Calculated properties

Within DFT-PBE, Li₂CuO₄ in C2/m, No. 12 is found to have a formation energy of -1.02 eV per atom.
Th₃ON₂Te₃ in P-4m2, No. 115 was studied in r²SCAN+rVV10, where its formation energy equals -2.11 eV per atom.
zinc arsenide in Aea2, No. 41 was studied in DFT-HSE06, where its magnetic moment equals 0.00 μB per atom.
Within DFT-r2SCAN, Au₂ReNb₂ in I4/mmm, No. 139 is found to have a formation energy of -0.16 eV per atom.